| Formula | Symmetry | System | Functional | Remark | Result |
|---|---|---|---|---|---|
| Ti2Fe3Ge2 | No. 160 | Os dopant on a Fe site (Os_Fe) (site 2 of 3), substitution level 1/12 | r2SCAN | doubtful | unit-cell edge length a 4.104 Å; unit-cell parameter c 19.68 Å; average distance from the impurity site to the 11 nearest atoms 2.654 Å; relative change in volume per atom 2.003 % |
| Ca2Pd2Cu | Fdd2 | (100) surface, 7.2 Å film | PBEsol | - | work function 3.4 eV |
| Ni4Zn | R-3m | - | HISS | doubtful: the cells may be in different spin or electronic states, so their differences needn't come from the stated change | magnetic moment 0.7 Bohr magnetons per atom |
| Ca2MoWO8 | P2/c | - | r2SCAN | - | electron effective mass 3.39 m_e |
| Ba2ThAg2Se5(100) slab | No. 12 | 6.3-Å-thick slab | vdW-DF2 | - | ionization potential 4.1 eV |
| Pd12Ag3Ge | P4/mmm | neutral Ge-on-Pd antisite (site 1 of 5), 32-atom cell | rev-vdW-DF2 | - | N(E) within ~0.4 eV of E_F 0.812 states/eV per atom |
| lithium superoxide(001) slab | No. 205 | 7.2-Å-thick slab | PBEsol | doubtful: the cells may be in different spin or electronic states, so their differences needn't come from the stated change | E_surf 0.0 J/m² |
| Pb3Sn3S4Se2 | No. 2 | - | HSE06 | - | theoretical width of the largest electronic gap close to E_F 0.220 eV; theoretical HOMO-LUMO gap 0.220 eV |
| ordered Hf0.5Zr1.5Pt2GaBi | No. 5 | - | PET-OMAD-S (machine-learned potential) | - | transverse elastic wave velocity in the polycrystal 2.238 km/s; Debye temperature from elastic constants 270.6 K |
| Pt2Cu(001) slab | No. 62 | 8.1-Å-thick slab | r2SCAN | - | N(E) within ~0.2 eV of E_F 0.953 states/eV per atom |
| Ag3Au3Cu | No. 44 | - | EAM (force field) | doubtful: the cell and its end members may not have kept one structure | energy of mixing ΔE_mix (reference states: Ag6Cu and Au6Cu, both in space group Immm) 1.676 meV atom⁻¹ |
| delafossite ScCuO2 | R-3m | Nb substituting for Sc, 1 in 7 | HSE06 | doubtful | net spin magnetisation per cell 2 μ_B; maximum atom-resolved spin moment 1.425 μ_B |
| TaFe2Pt(100) slab | No. 119 | 7.4-Å-thick slab | HSEsol | doubtful: it includes the strain energy of another functional's geometry | E_surf 2.7 J/m² |
| Ti6CuZn | No. 123 | neutral vacant Ti site (Va_Ti) (next to 2 Cu, 8 Ti and 2 Zn), supercell of 32 atoms | r2SCAN | - | average outward relaxation of the first-neighbor shell around the defect -0.047 Å; maximum host-atom displacement 0.379 Å |
| beta-SrHN(010) slab | - | 7.8-Å-thick slab | PBEsol | - | theoretical bandgap 1.3 eV |
| hexagonal LaH3O3 | No. 176 | neutral interstitial O (O_i), 28-atom cell, chemical potentials of the pure elements | r2SCAN | - | formation energy E_f 0.7 eV |
| La2Mo2O7 | No. 141 | - | r2SCAN | - | unit-cell edge length a 7.490 Å; unit-cell parameter c 10.59 Å |
| KIrS2 | No. 160 | - | SevenNet-l3i5 (machine-learned potential) | - | lowest optical phonon frequency at Γ (imaginary shown as negative) 79.56 1/cm |
| RuCu4Al2 | I4mm | - | rev-vdW-DF2 | - | N(E) within ~0.4 eV of E_F 0.667 states/eV per atom |
| NbNi2Al5(100) slab | No. 139 | 5.9-Å-thick slab | r2SCAN | - | N(E) within ~0.2 eV of E_F 0.401 states/eV per atom |
| Zr2AlC | R-3m | (11-20) surface, 4.9 Å film | PBEsol | - | theoretical bandgap 0.0 eV |
| RuBi2O6 | No. 12 | S dopant on a Bi site (S_Bi) (8-fold site), substitution level 1/8 | BEEF-vdW | - | N(E) within ~0.4 eV of E_F 0.417 states/eV per atom |
| AgCu6(11-20) slab | No. 148 | 3.4-Å-thick slab | r2SCAN | - | E_surf 1.6 J/m² |
| KNaPdS2 | Cmc21 | - | HSE06 | doubtful | harmonic mean of the directional hole effective masses 2.067 m_e |
| Ti5MoMn6 | - | (001) film, about 12 Å thick ({110} on the underlying cubic axes), with Hf for the outermost Ti | PBEsol | - | magnetic moment 0.4 Bohr magnetons per atom |
| RuNbO4(100) slab | No. 113 | 9.6-Å-thick slab | r2SCAN+D3(BJ) | - | E_surf 1.7 J/m² |
| RhNi4CuAl6 | No. 38 | neutral vacant Ni site (Va_Ni) (site 4 of 4), 24-atom cell, chemical potentials of the pure elements | r2SCAN-L | doubtful: it includes the strain energy of another functional's geometry | formation energy E_f 1.1 eV |
| ordered InP0.6As0.4(100) slab | No. 5 | 18.8-Å-thick slab | rSCAN | - | ionization potential 4.6 eV |
| Hf2V3Rh | R-3m | Sc substituting for Hf, 1 in 8 | r2SCAN+SOC | - | energy of substitution 0.5 eV |
| Rb2VF2Cl4 | C2/m | - | HSE06 | - | cell volume per atom 27 Å3/atom |
| Fr2AsCl5 | No. 107 | Br dopant on a Cl site (Br_Cl) (site 2 of 2), substitution level 1/20 | PET-MAD-S 1.6 (machine-learned potential) | - | energy of substitution 0.3 eV |
| YSc2N3(100) slab | No. 129 | 9.8-Å-thick slab | PBEsol | - | ionization potential 3.1 eV |